Calculated properties

At the r2SCAN on HSE06 geometries level, the point defect Os_Zr in baddeleyite (ZrO2) (charge -1, spin 1/2, about C1 symmetry, nucleus: Zr with 7 O at 2.06 to 2.26 Å, 3.19 Å from the atom with the most spin) (remark: not checked against measurements) shows a ⁹¹Zr nuclear quadrupole coupling constant (NQCC) of -19.8 MHz.